hexagonal Ti<sub>3</sub>SiN<sub>2</sub> (space group P6<sub>3</sub>/mmc, No. 194) / Meep, on r2SCAN / WGP extinction ratio at 365 nm 20.7 dB / WGP transmittance at 365 nm 64 %
tetragonal Pb<sub>4</sub>Au<sub>3</sub>Cs (space group P4/mmm, No. 123) / Meep, on r2SCAN / WGP extinction ratio at 365 nm 25.7 dB / WGP transmittance at 365 nm 66 %
Heusler AlTiCo<sub>2</sub> (space group Fm-3m, No. 225) / Meep, on r2SCAN / WGP extinction ratio at 365 nm 42.7 dB / WGP transmittance at 365 nm 63 %
rhombohedral NiBa<sub>3</sub>O<sub>4</sub> (space group R-3c, No. 167) / Meep, on r2SCAN with the gap of HSE06 / WGP extinction ratio at 365 nm 0.0 dB / WGP transmittance at 365 nm 96 %
Sc2BiSb (space group R-3m) / Meep, on r2SCAN / WGP extinction ratio at 365 nm 31.7 dB / WGP transmittance at 365 nm 65 %
rhombohedral Hf<sub>4</sub>C<sub>3</sub>O (space group R-3m, No. 166) / Meep, on r2SCAN / WGP extinction ratio at 365 nm 21.4 dB / WGP transmittance at 365 nm 69 %
triclinic V<sub>3</sub>O<sub>10</sub>As (space group P-1, No. 2) / Meep, on r2SCAN+U with the gap of HSE06 / WGP extinction ratio at 365 nm 0.1 dB / WGP transmittance at 365 nm 96 %
Zr3Ag4Zn2 (space group I4/mmm) / Meep, on r2SCAN / WGP extinction ratio at 365 nm 24.2 dB / WGP transmittance at 365 nm 65 %
tetragonal NiCo<sub>4</sub>Zr<sub>5</sub> (space group P4/mmm, No. 123) / Meep, on r2SCAN / WGP extinction ratio at 365 nm 36.2 dB / WGP transmittance at 365 nm 64 %
tetragonal Zr<sub>2</sub>Hf<sub>2</sub>O (space group P4/mmm, No. 123) / Meep, on r2SCAN / WGP extinction ratio at 365 nm 23.7 dB / WGP transmittance at 365 nm 66 %
orthorhombic CdY<sub>4</sub>S<sub>2</sub> (space group Cmcm, No. 63) / Meep, on r2SCAN / WGP extinction ratio at 365 nm 14.5 dB / WGP transmittance at 365 nm 63 %
orthorhombic Sc<sub>7</sub>Ge<sub>2</sub>Te<sub>2</sub> (space group Imm2, No. 44) / Meep, on r2SCAN / WGP extinction ratio at 365 nm 21.6 dB / WGP transmittance at 365 nm 66 %
Co6InGa5 (space group P-3m1), gap: HSE06, wavelength: 365, period: 100, width: 30, height: 150 / Meep, on r2SCAN / WGP extinction ratio at 365 nm 18.4 dB / WGP transmittance at 365 nm 68 %
MnCo5Al4 (space group P4/mmm) / Meep, on r2SCAN / WGP extinction ratio at 365 nm 26.2 dB / WGP transmittance at 365 nm 65 %
trigonal In<sub>3</sub>Y<sub>9</sub>O<sub>2</sub> (space group P-3m1, No. 164) / Meep, on r2SCAN / WGP extinction ratio at 365 nm 17.7 dB / WGP transmittance at 365 nm 63 %
In2V2O7 (space group C2/m), gap: G0W0, wavelength: 365, period: 100, width: 30, height: 150 / Meep, on r2SCAN+U with the gap of VASP's G0W0 from r2SCAN / WGP extinction ratio at 365 nm 1.7 dB / WGP transmittance at 365 nm 90 %